Simulation summary

CZSiS (Cu2ZnSiS4) [Pc, #7] by r2SCAN with HSE06 band edges => p-type Fermi-level pinning energy relative to the valence band maximum 0.32 eV, n-type pinning energy below the conduction band minimum 1.67 eV
černýite (CCdTS) by r2SCAN with HSE06 band edges => p-type Fermi-level pinning energy relative to the valence band maximum 0.20 eV, n-type pinning energy below the conduction band minimum 0.22 eV
Sr2Bi2O2Se3 [C2/m, #12] by r2SCAN with HSE06 band edges => p-type Fermi-level pinning energy relative to the valence band maximum -0.08 eV, n-type pinning energy below the conduction band minimum 0.17 eV
wurtz-kesterite Ag2CdSnS4 by r2SCAN+rVV10 with HSE06 band edges => p-type Fermi-level pinning energy relative to the valence band maximum 0.53 eV, n-type pinning energy below the conduction band minimum 0.26 eV
AgZn3InS5 [P1] by r2SCAN with HSE06 band edges => p-type Fermi-level pinning energy relative to the valence band maximum 0.73 eV, n-type pinning energy below the conduction band minimum 0.62 eV
calcium pyroselenite (CaSe2O5) [Pbca, #61] by r2SCAN with HSE06 band edges => p-type Fermi-level pinning energy relative to the valence band maximum 0.82 eV
xenotime erbium orthophosphate by r2SCAN with HSE06 band edges => p-type Fermi-level pinning energy relative to the valence band maximum 0.68 eV, n-type pinning energy below the conduction band minimum 1.98 eV
Ti2Rh2SbAs [Pm, #6] by r2SCAN with HSE06 band edges => p-type Fermi-level pinning energy relative to the valence band maximum -0.21 eV, n-type pinning energy below the conduction band minimum 0.19 eV